Simulation summary

- As vacancy near the pseudomorphic In0.5Ga0.5As/InP(001) interface, 9.6 Å from interface 2 on the In0.5Ga0.5As side, at a site with 2 Ga and 2 In nearest neighbours: DFT-HSE06 (remark: one site in one model; one charge is only metastable; not converged with the cell's size; this method missed its lab check; includes rebonding) vertical charge transition level above the In0.5Ga0.5As VBM (charge -1 → -2) 1.54 eV, reorganization energy in the final charge state, q = -1 → -2 0.38 eV, vertical charge transition level above the In0.5Ga0.5As VBM (charge -2 → -1) 0.66 eV, reorganization energy in the final charge state, q = -2 → -1 0.50 eV, mass-weighted distortion ΔQ (-1/-2) 9.0 amu^½ Å